compound & symmetry & system & theory & remark & result \\
\hline
a-In-Zn-O (cation ratio In:Zn = 1:5) & - & O atom (bonded to 4 Zn; 3.06 Å from the defect) (the higher in coupling of 2 such) at an O vacancy holding one H (charge -1; as H on metal; the missing O was bonded to 2 In and 2 Zn; nearest metals Zn at 1.8 Å, Zn at 2.0 Å, In at 2.3 Å, In at 2.7 Å and Zn at 3.4 Å) & HSE06 on r2SCAN geometries & such values missed their lab check; a learned potential made the glass; it may ionize in a larger cell; metals trap two of the electrons, and in HSE06 such forms are almost never as stable as charge +1 & electric quadrupole coupling constant C_Q of the O-17 nucleus -0.64 MHz \\
amorphous In-Ga-Zn-O (In:Ga:Zn = 1:2:1) & - & O atom (bonded to 1 In and 2 Ga; 3.32 Å from the defect) at interstitial H (charge -1; as a hydroxyl; nearest metals In at 2.6 Å, In at 2.6 Å, Ga at 2.7 Å, Ga at 2.8 Å and Ga at 3.0 Å) & r2SCAN & such values missed their lab check; a learned potential made the glass; metals trap two of the electrons, and in HSE06 such forms are almost never as stable as charge +1; includes a lasting rearrangement of the glass & electric quadrupole coupling constant C_Q of the O-17 nucleus 5.02 MHz; quadrupolar asymmetry 0.48 \\
wurtzite GaN & P63mc & Be on Ga's site next to P on N's site, charge +1, C1 symmetry & HSE06 at r2SCAN's lattice & - & average Be–N bond length over 3 bonds to the defect Be 1.696 angstrom \\
cubic indium phosphide & F-43m & Se-P pair (Se_P–P_In), defect charge of +1 & r2SCAN & - & Bader charge of one P atom 1.6 Å from the defect center 0.09 e; ⟨q_Bader⟩ over 3 P atoms at 3.1 Å from the defect centre -0.58 e; ⟨q_Bader⟩ over 3 In atoms at 3.4 Å from the defect centre 0.86 e; ⟨q_Bader⟩ over 6 In atoms at 4.3 Å from the defect centre 0.83 e; ⟨q_Bader⟩ over 3 P atoms at 5.3 Å from the defect centre -0.81 e \\
a-Ga-Zn-O (cation ratio Ga:Zn = 1:2) & - & Ga atom (bonded to 4 O; 3.40 Å from the defect) at an O vacancy holding one H (charge -1; as H on metal; the missing O was bonded to 2 Ga and 1 Zn; nearest metals Zn at 1.8 Å, Ga at 1.9 Å, Ga at 2.1 Å, Zn at 2.7 Å and Ga at 3.4 Å) & r2SCAN & such values missed their lab check; a learned potential made the glass; metals trap two of the electrons, and in HSE06 such forms are almost never as stable as charge +1 & C_Q(⁷¹Ga) -11.8 MHz; quadrupolar asymmetry 0.80 \\
the gas-phase dissociative ionization e⁻ + Te(OH)(OtBu) → Te(OtBu) + OH⁺ + 2 e⁻ & - & - & ωB97M-V//ωB97X-D3(BJ) & not checked against measurements & thermochemical threshold at 0 K 15.81 eV \\
second transition state for H3PO4-assisted hydrolysis of the Si–N bond in the SiCN cluster model SiF3-NHSi(CH3)3 in aqueous solution & - & 3 further explicit waters, etchant at 1 mol/L, associative path; at this point: H transfer & B3LYP-D4/C-PCM & - & Si–N(leaving group) distance 1.765 angstrom; magnitude of the unstable-mode frequency 686 cm-1 \\
glassy Ga2O3 & - & O atom (bonded to 3 Ga; 3.34 Å from the defect) at interstitial H (charge -1; as a hydroxyl; nearest metals Ga at 2.3 Å, Ga at 2.3 Å, Ga at 2.4 Å, Ga at 2.5 Å and Ga at 2.9 Å) & HSE06 on r2SCAN geometries & such values missed their lab check; a learned potential made the glass; metals trap two of the electrons; includes a lasting rearrangement of the glass & electric quadrupole coupling constant C_Q of the O-17 nucleus 4.39 MHz \\
pristine MgO (100) facet & - & C atom (bonded to 2 H, C and Ga; one of 3 alike) of intact adsorbed GaEt3, adsorbed at an areal density of 0.71/nm² & HSE06 ΔSCF on r2SCAN+rVV10 geometries & its lab check passed, but had no case like this & binding energy Eb of the carbon 1s level with respect to the vacuum level of the surface without adsorbates (calibrated to one measured line) 287.99 eV \\
GeS2 with an amorphous structure & - & reaction S-S + NH3 → S-NH2 + H-S of one molecule with one S-S bond, 3-bond average, typical sites & PBE0-D3(BJ) on r2SCAN+rVV10 geometries & barely checked against measurements; a learned potential made the glass; probably about 0.2 eV too low, to judge by coupled cluster on molecules; many such bonds gave no path; at some sites it includes a lasting rearrangement of the glass & energy of the transition state with respect to the separated reactants (free molecule and glass) 1.85 eV \\
monoclinic zirconia & - & Mg-Cl pair (Mg_Zr–Cl_O), ground-state structure at each charge state q & HSE06 & the supercell may bias an open shell's anisotropy; unreliable, as a carrier is only weakly bound; it may have changed its form; not checked against measurements & formation energy at -2% (001) biaxial strain relative to the unstrained crystal, charge state -2, Fermi level at the valence band maximum 460 meV \\
rhodium (Rh) & Fm-3m & freestanding 3.95-nm-thick (111)-oriented thin film, thickness of 18 atomic planes & PBEsol on rescaled r2SCAN geometries & functionals differ widely on its moments & max. site magnetic moment 0.00 μB \\
β-phase Si3N4(0001) with F and NH densities of 6.0 and 6.0 per nm² & - & surface F atom (bonded to Si, and to Al of the adsorbate; level with the adsorbate-free surface's top heavy atom) beside intact adsorbed AlMe2(OiPr), adsorbed at an areal density of 0.67/nm² & r2SCAN+rVV10 & at best metastable, as a reacted form is lower & F–Si bond length 1.64 angstrom; fluorine–aluminum bond distance to the adsorbate 1.98 angstrom \\
an extra C atom in amorphous Ti35Si22N43 & - & mean over cells, without zero-point energy & PBEsol on rescaled r2SCAN geometries & not checked against measurements; a most stable site has a host atom moved to another place, and a lower one may have been missed; a site's energy may be too low, if the glass itself settled; a cell of the glass isn't fully settled; a learned potential made the glass & solution energy per atom at the lowest-energy site, referenced to diamond -0.12 eV \\
an N dangling bond (backed by three Ga) near the interface of Si3N4 on the polar faces of GaN & - & 0.9 Å into the GaN from interface 2, the N face, (000-1), of GaN against Si3N4, total charge 0, reaction: N• + H2 → N-H + H & RPBE & one path at one site in one model; not checked against measurements & ΔE of reaction, isolated reactants to isolated products 0.29 eV \\
α-alumina & R-3c & Zr-Ca pair (Zr_Al–Ca_Al), charge -1, spin 1/2, about C3 symmetry, nucleus: Ca with 6 O at 2.09 to 2.29 Å, part of the defect, 2.84 Å from the atom with the most spin & HSE06 & - & CQ(⁴³Ca) -4.42 MHz; η_EFG 0.00; Voronoi atomic spin population ρ 0.048 electrons; s-orbital spin population in the atom's PAW sphere 0.002 electrons; d contribution to the site's PAW-sphere spin magnetisation 0.036 electrons \\
the reaction NiCp(NO)* → Ni(cyclo[CCHCHCHCH])(NO)* + H* on Ni/Si-terminated NiSi(111) precovered with 5.2 CH3 per nm² & - & 1.16 nm² cell & harmonic transition-state theory on rev-vdW-DF2 & this method missed its lab check on clean surfaces' barriers; the layer rearranges into a higher form than its reference, and a lower one may exist; an adsorbed state may be short-lived; the barrier may be too high, as the path starts above the reactants' lowest state; may be too fast, as any rise to the separated fragments isn't counted & log10(k1/s⁻¹), forward step, T = 200 °C -5.5; log10(k1/s⁻¹), forward step, T = 300 °C -2.3; log10(k1/s⁻¹), forward step, T = 400 °C 0.0 \\
amorphous In-Zn oxide (In:Zn = 2:1) & - & Zn atom (bonded to 4 O; 2.20 Å from the defect) at an O vacancy holding one H (charge +1; as H on metal; the missing O was bonded to 2 In and 2 Zn; nearest metals Zn at 2.2 Å, Zn at 2.3 Å, In at 2.3 Å, In at 2.6 Å and In at 3.0 Å) & r2SCAN & not checked against measurements; a learned potential made the glass; without the cell's charged background, about 0.2 eV higher per unit of positive charge; with the core hole its sign may differ & initial-state ΔBE(Zn 1s) vs. the Zn mean in the defect-free film 0.39 eV; change in the atom's initial-state Zn 1s binding energy on introducing the defect 0.39 eV \\
gallium and gadolinium co-doped zinc blende AlN, 4.17 at.% Ga and 4.17 at.% Gd on the cation sublattice & - & zero stress, one Al44Ga2Gd2N48 special quasirandom structure (SQS) & HSE06 on r2SCAN+rVV10 geometries & not checked against measurements; 4f levels left out & VBO vs. wurtzite phase, anion-site alignment -0.02 eV; conduction band minimum relative to that of the wurtzite phase, anion-aligned -0.87 eV \\
rhombohedral perovskite lanthanum aluminate & - & Cu incorporated on the Al sublattice (Cu_Al), spin-polarized, total moment 1 μB at charge state +1 and 2 μB at charge state 0 & HISS & such values missed their lab check & Eem for electron capture at q = +1 (vertical, if radiative) 4.76 eV; vertical photoionisation energy for hole release from charge state +1 1.40 eV \\
tetragonal lead titanate & P4mm & Nb incorporated on the Pb sublattice (Nb_Pb), chemical potentials referenced to the elemental phases & rev-vdW-DF2 with HSE06 band edges & not checked against measurements & formation energy ΔEf with the Fermi level at the center of the bandgap -2.05 eV; q minimizing the formation energy E_f(q) at EF = Eg/2 above the VBM 3 e \\
Si0.75Ge0.25(001)/SiO2 interface with Si0.75Ge0.25 pseudomorphically strained to Si & - & Si dangling bond (backed by two Si and one Ge, a model of the Pb1 centre) near the interface, 1.0 Å into the Si0.75Ge0.25 from interface 1, total charge 0, reaction: Si• + NH3 → Si-NH2 + H & HISS & one path at one site in one model; the bonds that change differ from those named; the released atom ends up bonded, not free; not checked against measurements & relative energy of the initial state (zero: separated neutral dangling bond and NH3 gas molecule) 0.11 eV; saddle-point energy relative to the neutral dangling bond and NH3 at infinite separation 2.00 eV \\
glassy InGaZnO4 & - & O atom (of a hydroxyl; neighbours In at 2.10 Å (which has 6 O), In at 2.14 Å (5 O); H at 0.995 Å; 1.0 Å from the defect) at interstitial H (charge +1; as a hydroxyl; nearest metals Zn at 2.6 Å, In at 2.6 Å, Ga at 2.6 Å, In at 2.7 Å and Zn at 2.8 Å) & LAK ΔSCF on r2SCAN geometries & a learned potential made the glass; includes a lasting rearrangement of the glass; without the cell's charged background, about 0.2 eV higher per unit of positive charge & O 1s chemical shift in binding energy, referenced to the average of all O sites in the defect-free film 0.58 eV \\
Al(CH3)ClF adsorbed on Al/Ru-terminated RuAl(110) & - & - & rev-vdW-DF2 & this method missed its lab check & binding energy to the surface (negative if bound) -1.95 eV; E_form (ref. Al(s), CH4(g), HCl(g), HF(g), H2(g)) -3.74 eV \\
Ru(0001) (clean) & - & loss peak (mostly the antisymmetric C-H stretch of CH3 bonded to C) in the infrared difference spectrum (after less before, reacting groups only, field normal to the surface, 20 cm-1 line width) of the step ZnEt* → Zn* + Et* (earlier: ZnEt2 dissociates at its bond to Et), 1.0 nm² surface cell & r2SCAN+rVV10 & such values missed their lab check in r2SCAN+rVV10; the product may have lower forms & harmonic frequency 3040 cm-1 \\
bilayer of GaSe-type GaInS2 (S-In-Ga-S from the bottom) on SnSe2 in AbC BaaB stacking & - & stacking listed bottom to top, anions in uppercase, layers strained to a common in-plane lattice constant & HSE06 on r2SCAN+rVV10 geometries & not checked against measurements & vacuum-aligned VBM (top-side vacuum, at fractional distance 0.22 from Γ to M) -6.058 eV; VBM weight on layer 1 from the bottom 100 %; VBM weight on layer 2 from the bottom 0.00 %; vacuum-aligned CBM at M (top-side vacuum reference) -4.688 eV; CBM weight on layer 1 from the bottom 98 %; CBM weight on layer 2 from the bottom 2 % \\
SiO2 layer on Si(110) & - & Si dangling bond (backed by three Si, a centre of the Pb family) near the interface, 0.9 Å into the Si from interface 1, total charge 0, reaction: Si• + HCl → Si-Cl + H & HISS & one path at one site in one model; not checked against measurements & ΔE of reaction, isolated reactants to isolated products 0.71 eV \\
Al at the coincidence interface of Mo(110) with two sheets of graphene & - & solute on the Mo site of highest compression, interfacial coverage 1 atom / 1.12 nm², surface cells matched 16:22, rotation 6.2°, graphene strained -0.1% and -2.6% & r2SCAN+rVV10 & not checked against measurements; an idealized interface, with no sites tried inside the graphene & solute binding energy relative to a substitutional site in bulk Mo, negative if bound 0.20 eV \\
AlN (wurtzite), Mg content 16.7% and Hf content 16.7% of cation sites & - & film orientation (0001), biaxial strain +2%, one Al32Mg8Hf8N48 SQS, switching path: uniform, via layered hexagonal & PBEsol & not checked against measurements & switching barrier Eb 107.7 meV per formula unit; energy difference between the reversed and initial states at fixed dopant positions -6.3 meV per formula unit; half the switched polarization along c 100.8 μC cm⁻² \\
α-cristobalite SiO2(101) with 4.9 single silanols per nm² & - & reaction O-AlMeCl* + O3 → O-AlCl(CH2-OOOH)* (oxidant's insertion; following O-H* + AlMe2Cl → O-AlMeCl* + CH4; the grafted Al is bonded to one O and one OH of the surface), 1.63 nm² cell & transition-state theory on HSE06-D3(BJ)//r2SCAN+rVV10 & not checked against measurements; one determinant describes ozone poorly; the saddle may be that of another motion & log10 of the gas-surface reaction rate in s⁻¹ per free site at a reactant gas pressure of 1 Torr and 100 °C -2.1; log10 of the gas-surface reaction rate in s⁻¹ per free site at a reactant gas pressure of 1 Torr and 200 °C -1.2; log10 of the gas-surface reaction rate in s⁻¹ per free site at a reactant gas pressure of 1 Torr and 300 °C -0.6; log10 of the gas-surface reaction rate in s⁻¹ per free site at a reactant gas pressure of 1 Torr and 400 °C -0.1; log10 of the rate coefficient in s⁻¹ for crossing the barrier out of the adsorbed state at 100 °C 5.1; log10 of the rate coefficient in s⁻¹ for crossing the barrier out of the adsorbed state at 200 °C 6.6 \\
zinc-blende ZnS & F-43m & Cu incorporated on the Zn sublattice (Cu_Zn), spin-polarized, total moment 1 μB at charge state 0 and 0 μB at charge state -1 & HSE06 & from an extrapolated curve; such barriers missed their lab check, and real ones can be far lower & classical hole capture barrier at charge -1 from the configuration coordinate diagram 0.70 eV \\
vacancy–substitutional complex V_S–Al_Mo in a freestanding 2H-MoS2 sheet & - & - & HSE06 & a lower bound, as the guest's own compounds aren't counted; not checked against measurements & energy of formation when neutral, molybdenum-rich, taking aluminum from its fcc crystal 3.43 eV; energy of formation when neutral, sulfur-rich, taking aluminum from its fcc crystal 1.97 eV \\